tetragonal Au2 Ti1 [I4/mmm], (101) surface plane, 15.8 Å slab; r2SCAN+D3(BJ)-ATM; E_vac − EF 4.89 eV
orthorhombic Hg4 S2 Se1 Te1 [Pmm2], neutral mercury-on-tellurium antisite, vs. pure elements, 32 atoms/cell; SevenNet-0 (machine-learned potential); E_form 0.67 eV
rhombohedral Co3 Cr1 Ta2 [R-3m], nickel-for-cobalt substitution, 1-in-12 replacement; PBEsol; energy of substitution 0.15 eV
Ca2Co4Ge3P [P4mm]; PBEsol+DMFT; maximum dynamically screened moment of a d shell in the paramagnetic state 0.273 μ_B; highest instantaneous on-site magnetic moment of the d electrons 1.394 μ_B
HfNbTe4 [P-3m1], Bi substituting for Nb, 1 in 4; rev-vdW-DF2 (remark: doubtful: it includes the strain energy of another functional's geometry); energy of substitution 1.71 eV
PaCl4 [I41/amd], (110) surface, 8.8 Å film; SevenNet-0 (machine-learned potential); surface energy σ 0.13 J/m^2
monoclinic In5 P3 S3 [Pm], selenium-for-phosphorus substitution (site 2 of 2), 1-in-9 replacement; LDA; calculated width of the largest electronic gap close to EF 0.261 eV; calculated ε(lowest unoccupied) − ε(highest occupied) 0.000 eV
hexagonal Ag2 As1 Ba2 Sb1 [P-6m2], silicon-for-arsenic substitution, 1-in-4 replacement; AM05; calculated ε(lowest unoccupied) − ε(highest occupied) 0.000 eV
In4AlPSb4 [Imm2]; r2SCAN; atomic volume 31.8 Å³ per atom
orthorhombic O8 Ti2 V1 W1 [Cmmm], (100) surface plane, 9.8 Å slab; HSE06 (remark: not the ground state; doubtful: it includes the strain energy of another functional's geometry); surface energy σ 0.74 J/m^2
trigonal Au2 Pt3 [P-3m1]; r2SCAN; unit cell dimension a 2.794 angstrom; lattice parameter c 11.93 angstrom
TaNi2Al3 [P4/mmm], (110) surface, 6.1 Å film; r2SCAN; E_vac − EF 4.59 eV
tetragonal K2 Na1 Nb1 Se4 [I-42m], (100) surface plane, 15.9 Å slab; HSE06 (remark: doubtful: the cells may differ in a second way, such as a distortion that only some of them made, so their differences needn't come from the stated change); surface energy σ 0.14 J/m^2
monoclinic Ru17 Zr1 [C2/m], pair arrangement: intermediate; HSE06; density of electronic states g(E) within roughly 0.4 eV on either side of the Fermi level 0.669 states/eV per atom
monoclinic K1 Li1 Te2 Zn1 [C2/m], (100) surface plane, 12.0 Å slab; optB86b-vdW; ionization potential 4.29 eV
monoclinic Np1 O5 Se1 [P2_1/m], sheet, 2-layer-thick film; rVV10 (remark: doubtful); cleavage energy 0.49 J/m^2
trigonal Ag1 Cu2 [P3_112], (11-20) surface plane, 8.4 Å slab; HSE06 (remark: doubtful: it includes the strain energy of another functional's geometry); surface energy σ 1.16 J/m^2
YPd8Ga4 [C2/m]; r2SCAN; unit cell dimension a 10.26 angstrom; unit-cell edge length b 8.784 angstrom; lattice parameter c 5.307 angstrom
monoclinic Cd1 Ga4 O7 [C2/c], mercury-for-gallium substitution (site 2 of 2), 1-in-8 replacement; PBEsol; energy of substitution 5.83 eV
cubic Nb3 Te1 [Pm-3n], manganese-for-niobium substitution, 1-in-24 replacement; r2SCAN; energy of substitution 1.03 eV
tetragonal Ni4 P2 Ti1 [P4_2/mnm], (001) surface plane, 3.5 Å slab; HSE06 (remark: doubtful: it includes the strain energy of another functional's geometry); surface energy σ 1.96 J/m^2
rock-salt BaO, zirconium-for-barium substitution, 1-in-16 replacement; mBJ (remark: doubtful: the moment doesn't fit the electron count, so bands are partly filled on this k-mesh); calculated width of the largest electronic gap close to EF 2.936 eV; calculated ε(lowest unoccupied) − ε(highest occupied) 0.000 eV; vs expt.: undoped BaO (Fm-3m): band gap 3.8 eV
TiPtAuCu [I-4m2]; WC; average band velocity magnitude at EF 1.561 10⁵ m/s
orthorhombic Al4 Cu1 Ni4 Pt1 [Amm2], (010) surface plane, 5.7 Å slab; HSE06; calculated energy band gap 0.00 eV